Calculated properties

Q: What does G0W0 from r²SCAN + r²SCAN relaxation energies give for rhodium substituting for hafnium (Rh_Hf) in HZO (space group Cmmm) (remark: less sure for a partly filled d or f shell; the host's gap may be too narrow; not converged with the cell's size; not checked against measurements)?
A: The (0/-1) defect level above the top of the valence band is 1.95 eV and the (-1/-2) defect level above the top of the valence band is 4.14 eV.

Q: What does r²SCAN give for the beryllium-sulfur pair (Be_Al–S_N) in aluminum nitride (charge +1, Cs symmetry, local vibrational mode: the only one) (remark: may lie within the host's longitudinal optical band)?
A: The harmonic wavenumber ν̃ is 951 cm-1.

Q: What does a mean-field microkinetic model on rev-vdW-DF2 (worse than guessing on published processes) give for the Mo(allyl)Cp(CO)2/O3/H2 thermal ALD process for Mo on Mo(111) (doses: 10 Pa for 2 s then 100 Pa for 10 s then 100 Pa for 10 s, with 5 s purges) (remark: this model missed its lab check; the precursor already loosens a ligand as it lands; the model has no sink for the precursor's carbon, so any that stays limits growth; saturation is unsure, as dense layers rebuild the surface; no growth of Mo, with solid MoO2 favoured; that may be false, as this functional puts deposition too far uphill)?
A: The net number of Mo atoms deposited per unit area per cycle at 100 °C is 0.00 atoms/nm² and the net number of Mo atoms deposited per unit area per cycle at 200 °C is 0.00 atoms/nm².

Q: What does PBEsol on HSE06 geometries give for the indium-vacancy pair (In_Ga–V_Ga) in monoclinic gallium(III) oxide (charge -2, spin 1/2, on the Ga site with 4 O at a mean 1.84 Å and the Ga site with 6 O at a mean 2.00 Å, about Cs symmetry, nucleus: Ga with 6 O at 1.91 to 2.11 Å, 1.97 Å from the atom with the most spin, mean of 2 alike)?
A: The CQ(⁶⁹Ga) is 11.6 MHz and the N↑ − N↓ in the atom's Voronoi cell is -0.006 electrons.

Q: What does HSE06 give for a Si dangling bond (backed by three C) with N in place of the Si near the interface of nitrided SiO2 on the polar faces of 4H-SiC (0.7 Å into the 4H-SiC from interface 1, the Si face, (0001), of 4H-SiC against nitrided SiO2) (remark: one site in one model)?
A: The spin-only total magnetic moment of the supercell, charge state 0 is 0.00 μ_B, the shortest bond distance from the N atom, to a neighbouring C, charge state 0 is 1.577 Å and the intrinsic atomic orbital charge, N atom, q = 0 is -0.27 e.

Task: estimate the HSE06 ΔSCF on r²SCAN+rVV10 geometries result for a surface Al atom (bonded to 3 O, and to N of the adsorbate; 0.4 Å above the adsorbate-free surface's top heavy atom; Al-O 1.72 to 1.73 Å, Al-adsorbate N 1.99 Å) beside intact adsorbed Ta(NMe2)5 on bare α-Al2O3 (0001) substrate (coverage 0.73 per nm²) (remark: its lab check passed, but had no case like this; partly dissociated, with a bond stretched by over 18%; at best metastable, as a reacted form is lower).
Answer: ΔBE(Al 2p3/2) vs. the substrate peak -0.61 eV

Q: What does HSE06 give for H_i near the Al2O3/In0.5Ga0.5As(110) interface (0.1 Å into the In0.5Ga0.5As from interface 2, the lower (110) face of In0.5Ga0.5As against Al2O3, bonded to 1 As at charge +1, bonded to 1 Ga at charge -1, Fermi level at the VBM of In0.5Ga0.5As, against H2 molecules) (remark: one site in one model; its depth differs with its charge; not checked against measurements)?
A: The E^f (q = +1) is -0.03 eV.

Q: What does r²SCAN+rVV10 + transition-state theory with a kT/h prefactor give for a Si dangling bond back-bonded to two O atoms and one Si atom near the SiO2/Si0.75Ge0.25(110) interface (Si0.75Ge0.25 strained to Si) (1.4 Å into the amorphous SiO2 from interface 1, total charge 0, reaction: Si• + NH3 → Si-NH2 + H) (remark: one path at one site in one model; the bonds that change differ from those named; the released atom ends up bonded, not free; only one step of a longer route, starting from an intermediate; not checked against measurements)?
A: The log10 of the ZPE-corrected reverse rate constant in s⁻¹ at 125 °C is 6.2 and the log10 of the ZPE-corrected reverse rate constant in s⁻¹ at 400 °C is 9.2.

Task: estimate the r²SCAN result for vacant O site near the junction of HfO2 with the (001) surface of Ge (1.2 Å into the amorphous HfO2 from interface 1, the upper (001) face of Ge against HfO2, total charge +1, reaction: H in the O vacancy → the vacancy + H on a nearby anion) (remark: one path at one site in one model; not checked against measurements).
Answer: forward activation energy 0.32 eV

Task: estimate the r²SCAN result for an O atom (bonded to 2 In and 1 Ga; 3.17 Å from the defect) at an O vacancy holding two H (charge +2; as one H on metal and a hydroxyl; the missing O was bonded to 1 In and 2 Ga; nearest metals Ga at 1.9 Å, In at 1.9 Å, Ga at 3.1 Å, Ga at 3.2 Å and Ga at 3.6 Å) in amorphous multicomponent oxide with In, Ga and Zn cations in a mole ratio of 2:3:1 (remark: not checked against measurements; a learned potential made the glass; includes a lasting rearrangement of the glass; without the cell's charged background, about 0.2 eV higher per unit of positive charge; with the core hole its sign may differ).
Answer: O 1s binding energy shift in the initial-state approximation, relative to the O mean in the pristine film -0.25 eV and initial-state chemical shift of the O 1s XPS binding energy from the same atom's defect-free value 0.12 eV

Task: estimate the PBEsol on rescaled r²SCAN geometries result for F bound to the Si vacancy in zirconium disilicide (space group Cmcm) (the lowest of the inequivalent Si sites, F next to 2 Zr and 3 Si) (remark: not checked against measurements).
Answer: ZPE-uncorrected E_bind(F_i–vacancy) with attraction taken as positive 2.09 eV and F–vacancy binding energy (relative to interstitial F, positive for attraction, with r2SCAN ZPE correction) 2.11 eV

Task: estimate the RPBE on r²SCAN geometries result for rhodium at a substitutional site (Rh_Ta) in tantalum (space group P4_2/mnm) (the lowest of the inequivalent sites) (remark: not checked against measurements).
Answer: solution energy of Rh relative to bulk Rh -1.31 eV

Task: estimate the rev-vdW-DF2 result for the reaction SiBr3CH3* → SiBr2CH3* + Br* on Si/Ti-terminated C54-TiSi2(131) (axes a < b < c) (remark: this method missed its lab check).
Answer: activation energy from the adsorbed reactant 0.11 eV and transition-state energy relative to the gas-phase reactant -1.05 eV

Q: What does r²SCAN give for Zr diffusion along the Σ3 (111)[1-10] symmetric tilt grain boundary in fcc Al (remark: this method missed its lab check)?
A: The ΔE_seg (reference: most stable solute site in bulk Al, negative = segregation favored) is -0.23 eV.

Q: What does r²SCAN give for Ti diffusion along the coincidence interface of Rh(111) with Ti-terminated TiN(111) (matched at 16:13 surface cells, rotated by 13.9°, TiN strained by -0.4% and -0.4%) (remark: this method missed its lab check; an idealized interface; metastable, as the host can rebuild around the defect)?
A: The total activation energy for diffusion along [-101] is 3.33 eV, the total activation energy for diffusion along [1-21] is 3.33 eV, the change in diffusion activation energy from bulk to boundary (direction of lowest activation energy) is -0.39 eV and the segregation-corrected activation energy difference, Qgb + E_seg − Q_bulk (easiest direction) is -0.21 eV.

Task: estimate the HSE06 on r²SCAN geometries result for a Zn atom (bonded to 4 O at 1.86 to 2.02 Å) in amorphous multicomponent oxide with In, Ga and Zn cations in a mole ratio of 2:1:2 (defect-free, quenched sample 7) (remark: such values missed their lab check; a learned potential made the glass).
Answer: electric quadrupole interaction constant C_Q(⁶⁷Zn) 30.2 MHz

Q: What does HSE06 on r²SCAN geometries give for an O atom (bonded to 3 Ga; 3.25 Å from the defect) at an O vacancy with one H 2.9 Å away (charge -1; as H on metal; the missing O was bonded to 4 Ga; the metals nearest to the vacant site are Ga at 1.4 Å, Ga at 1.5 Å, Ga at 2.4 Å, Ga at 3.5 Å and Ga at 3.8 Å) in amorphous In-Ga oxide (In:Ga = 1:5) (remark: such values missed their lab check; a learned potential made the glass; metals trap two of the electrons, and in HSE06 such forms are almost never as stable as charge +1)?
A: The NQCC C_Q for ¹⁷O is 6.29 MHz.

Q: What does r²SCAN on r²SCAN+rVV10 geometries give for an isolated slab with 6 metal-atom layers built from bulk P42/nmc Hf0.5Zr0.5O2 in the (101) orientation (indexed on a 3.6 × 3.6 × 5.2 Å cell, Hf and Zr in alternate planes, bare, doped with 1 Ce for Hf per 45 Å² cell, dopants in the outermost cation layer) (remark: the same calculation in r2SCAN+rVV10 missed its lab check)?
A: The Ce segregation energy relative to the film centre, negative when favourable is -1.106 eV per Ce.

Task: estimate the r²SCAN result for Na on Ga's site in wurtzite GaN (space group P63mc) (charge -1, Cs but nearly C3v symmetry, local vibrational mode: the 2nd highest of 8, mostly of atoms other than the defect's Na) (remark: may lie within the host's longitudinal optical band).
Answer: modal KE fraction (N neighbour, 2.20 Å from defect Na) 0.33, KE(N)/KE(mode) for N at 2.19 Å from defect Na (higher ratio of 2 such atoms) 0.27 and kinetic energy distribution (KED) fraction for the more weakly contributing of 2 N atoms located 2.19 Å from the defect Na 0.12

Q: What does HSE06 give for S_Si + H near the Si4O5N2/Si(001) interface (2.9 Å into the Si from interface 1) (remark: one site in one model; not checked against measurements)?
A: The binding energy of H relative to a free H atom (positive if bound), charge state +1 before and after binding is 2.95 eV, the binding energy of H relative to a free H atom (positive if bound), charge state 0 before and after binding is 2.77 eV, the binding energy relative to an isolated H atom with the Fermi level at the Si valence band maximum (positive = bound) is 2.69 eV, the H detachment energy to a free atom (electron chemical potential at Si midgap, positive if bound) is 2.95 eV and the H detachment energy to a free atom (electron chemical potential at the Si conduction band bottom, positive if bound) is 2.77 eV.

Task: estimate the LDA result for tetragonal (P42/nmc) Hf0.5Zr0.5O2 with Sc on 6.25% of the cation sites and H on 3.12% of the anion sites (stress-free, one quasi-random Hf15Zr15Sc2O62H2 cell) (remark: the same calculation in r2SCAN+rVV10 missed its lab check).
Answer: direction-averaged clamped-strain static permittivity 43.2, lowest principal static dielectric constant at constant strain 19.8, intermediate principal static κ at fixed strain 53.2 and largest principal static relative permittivity ε^S 56.7

Q: What does HSE06 give for interstitial H near the interface of amorphous SiO2 on β-Ga2O3(-201) (1.6 Å into the amorphous SiO2 from interface 2, bonded to 1 O at charge +1, bonded to 1 Ga at charge -1) (remark: one site in one model; a metastable level; the H stays a proton, with its electrons on the stack's own atoms; this method missed its lab check; includes rebonding)?
A: The vertical level above valence band of β-Ga2O3 (charge 0 to -1) is 4.81 eV, the energy gained by relaxing the defect in charge state -1 from the geometry of charge state 0 is 2.88 eV, the vertical level above valence band of β-Ga2O3 (charge -1 to 0) is 0.62 eV, the energy gained by relaxing the defect in charge state 0 from the geometry of charge state -1 is 1.31 eV and the ΔQ (0/-1) is 11.2 amu^½ Å.

Q: What does RPBE on rescaled r²SCAN geometries give for the oxygen interstitial (O_i) in zirconium carbide (space group Fm-3m) (O takes a site of C and pushes that atom out, under 1 bar of O2, if no compound forms) (remark: not checked against measurements; beyond the dilute limit, so only a formal value)?
A: The common logarithm of the equilibrium O-to-host atom ratio in solid solution at 100 °C is 6.3, the common logarithm of the equilibrium O-to-host atom ratio in solid solution at 400 °C is 2.0 and the common logarithm of the equilibrium O-to-host atom ratio in solid solution at 800 °C is 0.1.

Task: estimate the r²SCAN+rVV10//rev-vdW-DF2 result for the reaction ScCp3* → ScCp2* + (Cp)* on Al/Sc-terminated Al3Sc(111) precovered with 15.3 Al per nm² (2.03 nm² cell) (remark: the same calculation in rev-vdW-DF2 missed its lab check on clean surfaces' barriers; the surface itself rearranges; the layer rearranges into a higher form than its reference, and a lower one may exist; only an estimate, as no saddle converged).
Answer: activation energy from the adsorbed reactant 0.60 eV and transition-state energy relative to the gas-phase reactant -0.34 eV